SnBaS$_{3}$ [Pnma, #62] was studied in HSE, where its calculated least direct gap equals 1.93 eV and its calculated band gap with spin-orbit coupling equals 1.68 eV.
pyrochlore neodymium tin oxide was studied in HSE (remark: 4f levels left out), where its calculated least direct gap equals 4.45 eV and its calculated band gap with spin-orbit coupling equals 4.43 eV. Measurements on it find a band gap of 3.5 eV (pyrochlore).
Within HSE, MoBiO$_{4}$ [Pnna, #52] is found to have a calculated least direct gap of 0.58 eV.
Within HSE, cubic La2O3 [Ia-3] is found to have a calculated least direct gap of 5.12 eV, a calculated band gap with spin-orbit coupling of 4.93 eV, a density of 5.93 g/cm³ and an energy above competing phases of -484 meV/atom. Experimentally, it has a density of 5.898 g/cm³ (cubic). Experimentally, La2O3 (C-form, Ia-3) has an optical gap of 5.6 eV (film, onset of strong absorption, UV absorption edge).
Sn$_{3}$CaTe$_{4}$ [R-3m, #166] was studied in HSE, where its calculated least direct gap equals 0.68 eV.
Ba$_{3}$Mg$_{8}$VP$_{8}$O$_{32}$ [P-3, #147] was studied in r2SCAN0, where its calculated least direct gap equals 4.70 eV, its density equals 3.29 g/cm³ and its energy above competing phases equals 30 meV/atom.
GeAs$_{2}$Te$_{4}$ [R-3m, #166] was studied in HSE, where its calculated least direct gap equals 0.72 eV.
Within r²SCAN, zircon-type yttrium vanadate is found to have a calculated least direct gap of 3.34 eV. In experiments on YVO4 (I41/amd), the optical gap is 4.0 eV (approximate absorption edge).